Calculated properties

We ran DFT (PBEsol) on Au_Cu (q = 0) in monoclinic Au6Cu2Ga [C2/m] (36 atoms per supercell) and found that its electronic density of states near the Fermi level (within about 0.4 eV) is 0.291 states/eV per atom.

When the rhombohedral Li4SrBi2(10-10) surface [R-3m] (6.9 Å slab) is calculated with DFT (PBEsol), the mean NN distance is 2.790 angstrom, the slab thickness d between the centres of the outermost atoms is 7.026 angstrom and the smallest interatomic separation is 2.619 angstrom.